Formula; Symmetry; Case; lab value; Theory; Remark; Calculated band gap [eV]
Ga4Al2N4SbP; Cm; +3% biaxial strain in the (100) plane; -; HSE06; -; 0.0
Hf2Ti2N3; I4/mmm; -; -; optB86b-vdW; -; 0.0
InGa3P3Sb; P3m1; +1.6% biaxial strain in the (11-20) plane; -; HSEsol+SOC; doubtful: so small a gap may close between the k-points; 0.1
SnSi5; C2/m, monoclinic; -; -; PBEsol; -; 0.2
ordered Sn0.5Si0.5S2; I-4, tetragonal; -; -; HSE06; -; 3.6
Rb2ZnGeSe4; I-42m, tetragonal; -2% biaxial strain in the (100) plane; -; DD-RSH-CAM; -; 3.3
Y2Ir2In; Immm, orthorhombic; -; -; vdW-DF2; -; 0.0
GaAl2NP2; P3m1, trigonal; +1% biaxial strain in the (0001) plane; -; r2SCANh; -; 1.1
LuIr2B2N; I4/mmm, tetragonal; -; -; HISS; -; 0.0
BaAu2Ga2; I4/mmm, tetragonal; -; -; mBEEF; -; 0.0
TlTeH; P-1, triclinic; -; -; B3LYP; doubtful: the step to a band edge, which was taken from another method's bands, may not hold here; 0.6
GaN; P42/mnm, tetragonal; -; GaN (phase not stated): band gap = 3.4 eV (direct, approximate); HSE06; -; 3.2
Ag2CdHfSe2Te2; Fmm2, orthorhombic; -; -; optB88-vdW; -; 0.7
CdZn5S4Te2; P3m1, trigonal; -; -; PBEsol+SOC; -; 0.0
RbC2N2Br; C2/m; on the lattice of KC2N2Br; -; WC; -; 5.4
TiSn2S5Se; P3m1; -; -; HSE06+D3(BJ); -; 0.7